{"formula": "hydroxylated (101) face of α-cristobalite SiO2 with 4.9 OH nm⁻² present as single silanols", "case": "band of the O-H stretch of weakly hydrogen-bonded OH bonded to Si (one mode per cell) at the reacting site after the step O-H* + SiH3(NiPr2) → O-SiH3* + HNiPr2, computational cell 1.6 nm² in area", "xc": "PBEsol", "remark": "the product may have lower forms", "mean length of the bonds involved in the stretch [Å]": 0.979}